Relaxed structures from a DFT study of Mg on Al's site near the interface of amorphous Al2O3 on amorphous InGa3Zn2O8

They can include metastable forms and reference structures, such as a clean host or a free molecule. Learned potentials proposed many of the starting structures, and made any amorphous part.

A periodic cell (Al103Ga60In20MgO316Zn40, charge +1), relaxed in HSE06:
540
Lattice="11 11 0 -11 11 0 0 0 25.3497" pbc="T T T"
Ga -2.647 3.932 0.221
O -3.143 9.361 0.214
O 7.857 9.369 0.221
Ga -2.637 14.94 0.22
O 0.26 9.899 0.266
O 0.27 20.903 0.282
In 2.52 3.895 0.42
In 2.515 14.911 0.408
O -5.417 7.202 0.665
O 5.602 7.199 0.702
Zn -3.478 11.299 0.69
Zn 7.538 11.315 0.703
Zn -7.412 11.675 0.686
Zn 3.564 11.693 0.668
Ga -1.426 9.077 0.92
Ga -5.468 16.244 0.935
Ga 5.532 16.245 0.95
Ga -1.426 20.089 0.924
Ga 3.428 7.34 0.97
Ga 3.455 18.347 0.979
O -2.053 5.485 1.137
O 3.678 5.471 1.114
O -2.054 16.495 1.133
O 3.678 16.475 1.113
In -0.026 6.189 1.232
O 1.502 7.718 1.16
O -5.217 14.182 1.198
O 5.785 14.193 1.195
In -0.023 17.196 1.232
O 1.518 18.72 1.173
O -2.028 2.853 1.596
O -2.029 13.861 1.595
Zn -0.08 13.877 1.649
Zn -0.08 2.877 1.67
O -7.718 10.105 1.744
O 3.27 10.125 1.729
O 0.331 11.99 1.723
O -8.035 13.298 1.68
O 2.958 13.313 1.667
O 0.334 0.992 1.757
Zn -9.568 9.697 1.892
Zn 1.428 9.694 1.873
O -2.025 10.535 2.134
O 8.978 10.548 2.139
O -4.725 11.34 2.193
O 6.284 11.368 2.192
O 0.747 4.479 2.336
O -1.122 7.793 2.323
O 0.742 15.479 2.317
O -1.132 18.805 2.32
Ga -4.953 13.087 2.608
Ga 6.048 13.111 2.615
O 3.924 7.828 2.734
O -5.006 5.525 2.775
Zn -2.699 6.402 2.758
O -7.055 7.809 2.76
O -5.011 16.521 2.766
Zn -2.703 17.418 2.757
O -3.745 7.992 3.083
O 7.245 8.012 3.087
Ga -0.713 11.379 3.121
Ga 10.273 11.387 3.157
Zn -2.308 3.666 3.279
Ga 5.609 7.3 3.288
Zn -2.332 14.676 3.273
Ga -5.376 7.293 3.355
Ga -7.136 9.855 3.45
Ga 3.845 9.889 3.437
In -3.702 9.997 3.461
In 7.285 10.018 3.465
Ga -8.17 13.006 3.462
Ga 2.831 13.034 3.452
O 0.372 9.838 3.583
O 0.374 20.846 3.6
O -6.345 13.536 3.849
O 4.655 13.561 3.849
O 0.966 6.735 3.877
O -3.72 13.434 3.934
O 7.281 13.458 3.947
Zn -6.216 15.569 3.883
Zn 4.784 15.603 3.922
O 0.929 17.735 3.869
Ga -0.28 8.076 3.957
Ga -0.3 19.089 3.953
Ga 1.272 4.827 4.067
O -8.104 11.342 4.142
O 2.871 11.369 4.123
Ga 1.248 15.821 4.054
O -0.999 1.861 4.297
O -2.292 5.238 4.302
Zn 2.82 7.143 4.284
O -0.998 12.82 4.276
O -2.317 16.244 4.294
Zn 2.785 18.124 4.275
O -5.564 9.691 4.372
O 5.415 9.767 4.369
O 1.767 2.952 4.579
O 3.114 5.208 4.65
O 1.745 13.955 4.565
O 3.084 16.21 4.621
O 8.646 10.689 4.926
O -8.027 8.887 5.018
O 2.955 8.928 5.004
O -2.38 10.656 4.955
O 5.123 7.231 5.115
Zn -9.377 10.311 5.108
Zn 1.6 10.348 5.098
O -5.817 7.158 5.18
Ga -2.69 12.505 5.204
Ga 8.305 12.528 5.226
Ga -5.511 13.447 5.548
Ga 5.487 13.46 5.549
O -0.933 8.018 5.645
O -5.089 15.251 5.599
O 5.917 15.266 5.627
O -0.969 19.043 5.632
O 0.545 4.715 5.813
Zn -0.305 13.909 5.849
O 0.495 15.704 5.785
Zn -0.303 2.944 5.875
Ga 4.617 8.87 5.939
Ga -6.368 8.789 5.956
O -4.355 12.14 6.1
O 6.641 12.148 6.092
In -3.173 4.972 6.197
In -3.186 15.974 6.201
Zn 4.833 5.86 6.371
O -2.247 2.862 6.534
In 2.466 3.872 6.492
O -2.25 13.849 6.489
In 2.418 14.876 6.488
Zn 4.81 16.832 6.498
Zn -0.224 6.341 6.611
Zn -0.257 17.343 6.568
In -1.851 9.573 6.705
In 9.117 9.589 6.686
O 0.608 10.305 6.7
O -6.946 13.427 6.726
O 4.047 13.464 6.714
O 0.644 21.318 6.72
O -6.418 10.381 6.965
O 4.552 10.458 6.971
O 7.112 9.192 7.218
O -3.858 9.15 7.274
Ga -4.658 10.792 7.353
Ga 6.318 10.834 7.384
O 0.952 13.485 7.438
O 0.972 2.527 7.47
O -1.785 5.685 7.47
O 1.346 7.07 7.533
O -1.81 16.73 7.461
O 1.288 18.094 7.471
O -4.669 17.012 7.61
O 3.661 5.085 7.707
O -4.66 5.929 7.72
O 4.251 8.068 7.746
Zn 1.529 11.626 7.746
Zn -9.462 11.673 7.709
O 3.518 16.113 7.709
O -6.727 7.985 7.771
Ga 0.89 8.774 7.793
Ga 0.873 19.787 7.804
O 8.891 11.287 8.049
O -2.116 11.268 8.073
Ga -6.541 12.89 8.43
Ga 4.458 12.957 8.418
O -0.852 8.882 8.489
In -2.946 13.209 8.48
In 8.096 13.224 8.542
O -0.877 19.926 8.502
Ga -7.092 9.721 8.625
Ga 3.892 9.803 8.646
Zn 2.962 6.733 8.655
In 6.202 7.82 8.739
O -4.863 12.127 8.684
O 6.147 12.21 8.682
Zn 2.818 17.682 8.686
In -4.78 7.793 8.806
O -7.831 11.675 8.81
O 2.079 9.536 8.918
O 3.173 11.766 8.864
Ga -5.549 15.821 8.898
O -8.886 9.397 8.973
O -3.875 14.982 9.022
Ga 5.598 15.815 9.089
Ga 0.379 13.743 9.209
Zn -2.211 16.121 9.225
Ga 0.424 2.74 9.257
O -3.757 3.981 9.264
Zn -2.118 5.15 9.275
O -1.34 14.22 9.541
O 5.524 9.722 9.581
O -6.502 14.273 9.628
O 4.517 14.331 9.632
O 0.303 0.849 9.676
O -1.274 3.212 9.672
O -5.519 9.654 9.659
Ga 9.642 10.898 9.736
O 0.279 11.883 9.699
Ga -1.377 10.947 9.775
O 1.639 3.967 9.906
O 4.888 6.299 9.895
Ga -1.436 7.922 9.938
O 1.611 14.943 9.87
O -3.207 18.289 9.945
Ga -1.492 18.893 9.902
O -6.05 6.289 10.019
O -3.137 7.257 9.977
O -0.762 6.269 10.296
Zn -9.02 10.972 10.293
Zn 1.967 11.081 10.347
O -0.903 17.23 10.329
Zn -4.676 11.224 10.547
Zn 6.318 11.254 10.547
O 8.263 11.982 10.532
O -2.763 12.012 10.554
O 2.131 17.854 10.649
O 2.363 6.995 10.724
Ga 3.121 3.31 10.84
Ga 3.111 14.365 10.826
O -1.193 9.498 10.992
O -1.213 20.451 10.983
In 0.911 5.53 11.206
In 0.714 16.367 11.204
O 3.053 9.864 11.331
O -8.079 9.794 11.446
O -8.471 12.649 11.437
O 2.465 12.773 11.517
In -1.851 2.542 11.726
Ga 4.307 6.455 11.664
In -1.84 13.589 11.684
Zn -3.257 17.297 11.717
Zn -3.104 6.354 11.782
Ga 4.481 17.357 11.804
Ga 2.198 19.222 11.9
O 3.55 4.693 11.999
Ga 2.248 8.412 12.003
O 5.354 12.055 12.043
O 0.135 3.575 12.095
O -5.624 12.001 12.065
O -0.023 14.522 12.095
O -2.81 15.456 12.132
O 3.638 15.644 12.059
O -2.665 4.478 12.209
O 5.989 6.944 12.348
O -4.879 6.89 12.469
Zn 3.701 11.233 12.53
Zn -7.215 11.074 12.565
Ga 1.181 1.385 12.721
O -0.603 1.082 12.784
O -0.7 12.024 12.824
Ga 1.07 12.545 12.786
Ga -1.177 20.03 12.808
Ga -1.138 9.203 12.862
O 3.502 7.519 13.045
O -2.481 7.915 12.965
O 3.519 18.461 12.995
O -2.556 18.813 12.955
O 0.621 19.304 12.988
O 1.17 3.212 13.085
O 0.676 8.539 13.065
O 0.509 5.925 13.165
O 0.691 16.627 13.296
Ga -4.784 12.839 13.427
Ga 6.235 12.815 13.419
Ga 6.675 8.231 13.511
O 2.014 11.092 13.516
O 8.073 12.891 13.516
Ga -4.236 8.239 13.599
O -2.945 13.105 13.626
Zn 4.188 4.205 13.711
O -8.883 11.175 13.663
O -4.982 14.649 13.683
O 6.059 14.637 13.685
O -4.47 10.03 13.827
O 6.551 10.024 13.793
Al -3.16 15.093 13.825
Zn 4.166 15.124 13.8
Al -3.234 4.222 13.858
Al 0.16 15.056 13.867
Mg -0.063 4.367 14.029
O 1.373 13.781 14.051
Al 0.7 7.202 14.282
Al 0.729 18.046 14.27
O 9.707 10.015 14.362
O -1.314 10.045 14.493
Ga 9.442 11.914 14.521
Ga -1.56 11.952 14.602
O -1.464 15.046 14.605
O -1.739 3.925 14.751
O -3.536 5.738 14.796
Al -7.243 7.516 14.837
O -3.509 16.596 14.799
Al 3.744 7.509 14.866
O 4.199 5.692 15.034
O 4.216 16.714 15.028
O 5.782 7.598 15.102
O -5.25 7.654 15.144
O -7.614 9.301 15.149
O 3.398 9.317 15.118
Al 2.039 10.485 15.143
O -5.503 12.351 15.116
O 5.561 12.361 15.136
O 2.08 6.804 15.258
Al -8.949 10.485 15.271
Al 6.505 10.825 15.329
O 2.109 17.821 15.284
O -0.666 18.283 15.283
O 3.25 3.371 15.379
O -0.676 7.289 15.379
Al -4.54 10.841 15.36
O 3.341 14.431 15.514
Al -5.122 16.786 15.635
Al -5.134 5.847 15.68
Al -2.215 17.48 15.718
O -0.396 1.945 15.779
O 0.913 4.242 15.762
Al 2.546 5.123 15.807
Al -2.254 6.524 15.816
Al 1.503 13.516 15.823
Al -1.046 19.995 15.847
O -2.955 11.4 15.931
O 8.109 11.351 15.934
O -0.444 12.925 15.882
O 0.86 15.306 15.856
Al 2.555 16.134 15.859
Al 1.423 2.535 16.01
Al -1.037 9.015 15.992
O 0.715 9.651 16.031
O -2.728 8.248 16.145
O -8.744 12.013 16.111
O 2.323 11.959 16.062
Al -6.23 13.69 16.14
O -2.69 19.212 16.105
O 0.64 20.693 16.069
Al 4.834 13.696 16.184
Al -1.328 3.473 16.434
Al -1.167 14.57 16.39
O 5.78 9.784 16.525
O -5.184 15.117 16.482
O 5.85 15.15 16.48
O -5.256 9.818 16.579
Al 6.636 8.204 16.747
Al -4.392 8.244 16.801
Al -6.909 9.338 16.81
Al 4.11 9.361 16.754
O -1.968 16.192 16.937
O -2.021 5.162 16.981
O 4.07 7.636 16.987
O -2.857 13.885 16.969
O -6.903 7.628 17.058
O 8.064 13.823 17.079
O -4.274 6.395 17.22
O -4.274 17.364 17.181
Al -3.68 4.416 17.429
Al -3.65 15.427 17.363
Al 8.007 12.145 17.525
Al -2.983 12.224 17.5
O 2.626 5.287 17.569
O -8.127 10.216 17.596
O 2.638 16.296 17.606
O 2.955 10.2 17.659
O 4.399 12.946 17.676
O -6.649 12.958 17.659
O 1.601 2.614 17.85
Al 1.211 9.629 17.762
O 1.628 13.582 17.767
Al 1.127 20.632 17.82
Al 2.762 12.032 17.916
Al -8.262 12.031 17.966
Al 2.914 6.962 18.128
O -0.739 9.133 18.086
O -0.642 3.454 18.182
O 1.463 7.956 18.224
O -0.588 14.491 18.19
Al 2.904 17.963 18.159
O 1.467 18.964 18.242
O -0.707 20.13 18.223
Al 1.264 15.346 18.35
Al 1.288 4.371 18.397
O -4.396 11.629 18.367
O 6.589 11.561 18.362
O -4.089 8.54 18.529
O 6.915 8.517 18.481
O -1.544 11.844 18.458
O 9.439 11.816 18.51
Al 0.014 12.82 18.518
Al -0.029 1.825 18.63
O 0.184 5.729 18.572
O 0.979 11.221 18.569
O -10.031 11.256 18.622
O 0.203 16.745 18.605
Al -3.675 17.818 18.947
Al -1.473 5.071 18.957
Al -3.68 6.843 18.983
Al -0.174 7.445 18.952
Al -1.455 16.07 18.956
Al -0.178 18.447 18.986
O -3.436 4.802 19.132
O -1.928 6.875 19.085
O -3.421 15.784 19.086
O -1.931 17.864 19.096
Al 5.212 12.537 19.231
Al -5.786 12.552 19.207
Al -1.441 10.288 19.325
Al 6.448 10.023 19.436
Al 9.542 10.259 19.398
Al -4.561 10.036 19.493
O 4.778 9.349 19.631
O -6.274 9.377 19.578
O -7.535 11.946 19.677
O 3.469 11.937 19.673
O 3.531 6.784 19.752
O 3.529 17.792 19.779
O 1.964 4.273 20.099
O -4.975 6.449 20.134
O 6.028 6.431 20.098
O -4.968 13.905 20.142
O 6.044 13.898 20.14
O 1.962 15.257 20.075
O 8.043 10.093 20.246
O -2.921 10.174 20.22
O 0.565 12.909 20.232
O 0.544 1.929 20.308
Al -9.94 11.174 20.523
Al 1.083 11.162 20.461
Al -4.782 15.692 20.533
Al 4.978 7.831 20.614
Al -6.048 7.856 20.583
O 2.185 9.745 20.59
O -8.843 9.759 20.6
O -5.241 11.459 20.641
O 5.776 11.452 20.648
Al 6.204 15.697 20.554
O -1.129 4.699 20.673
O 0.272 7.49 20.666
Al -7.157 10.474 20.684
Al 3.86 10.469 20.678
O -1.138 15.707 20.68
O 0.259 18.499 20.702
Al 3.03 5.52 20.849
O -0.455 10.323 20.752
Al 3.019 16.497 20.835
O -0.492 21.374 20.826
Al 1.388 14.034 21.243
Al 1.396 3.06 21.284
O 4.443 4.602 21.404
O -4.669 8.738 21.415
O 4.44 15.585 21.392
Al 0.124 5.834 21.543
Al 1.802 8.16 21.528
O 6.329 8.62 21.549
Al -4.351 12.806 21.487
Al 6.651 12.807 21.492
Al 0.127 16.823 21.547
Al 1.796 19.161 21.543
O 1.877 6.27 21.94
O -7.326 8.239 21.861
O 3.672 8.19 21.865
Al -3.286 9.631 21.867
Al 7.69 9.578 21.907
O 1.887 17.265 21.938
O -3.74 4.874 22.041
O 8.328 13.349 21.976
O -2.676 13.363 21.962
O -3.742 15.884 22.034
Al -2.053 4.221 22.146
Al -2.06 15.217 22.139
O -9.911 11.418 22.31
O 1.085 11.418 22.256
O 2.76 13.446 22.253
O -8.238 13.461 22.277
O 0.494 4.015 22.411
O 0.503 14.994 22.39
O -7.02 10.944 22.488
O 3.983 10.924 22.486
Al -0.29 10.195 22.573
Al -0.299 21.192 22.628
O -1.824 9.075 22.7
Al -6.783 14.39 22.674
Al 4.206 14.376 22.664
O -1.825 20.059 22.732
O -1.156 6.048 22.753
O -3.81 11.137 22.83
O 5.695 13.444 22.85
O -1.139 17.024 22.783
O 7.184 11.11 22.851
O -5.303 13.444 22.852
O 0.889 8.84 23.025
Al 2.553 11.821 23.037
O 0.895 19.84 23.047
Al -8.439 11.835 23.069
Al -4.359 5.777 23.439
O -5.915 6.428 23.359
O 5.076 6.407 23.421
Al -4.356 16.778 23.441
Al -1.682 7.492 23.531
Al -6.722 7.932 23.463
Al 4.285 7.925 23.47
Al -5.542 10.835 23.498
Al 5.449 10.823 23.517
Al -2.466 12.406 23.463
Al 8.517 12.374 23.469
Al -1.674 18.474 23.552
O -1.687 3.776 23.94
O -0.979 11.492 23.856
O 10.011 11.484 23.893
O -1.689 14.745 23.931
O -3.358 7.135 23.998
O -3.352 18.124 24.024
Al 0.076 3.971 24.082
O -5.516 9.156 24.069
O 5.466 9.153 24.114
Al 0.078 14.973 24.061
O -6.894 14.483 24.43
O 4.099 14.488 24.419
O -8.035 8.045 24.629
O 2.955 8.04 24.622
O -8.855 11.562 24.719
O 2.134 11.551 24.685
O -4.314 4.611 24.831
Al 1.117 8.401 24.767
Al -5.241 13.585 24.776
Al 5.749 13.59 24.773
O -4.309 15.598 24.829
Al 1.129 19.4 24.785
O -5.832 11.854 24.905
O 5.156 11.864 24.905
O -3.428 12.91 24.868
O 7.568 12.92 24.867
O 0.966 5.152 25.015
O -0.67 7.709 24.974
Al -4.358 8.206 25.032
O 0.958 16.157 25.001
O -0.659 18.712 24.988
O 0.55 2.596 25.078
Al 6.646 8.203 25.05
O 0.553 13.599 25.06
Al 0.434 0.758 25.241
Al 0.427 11.757 25.211
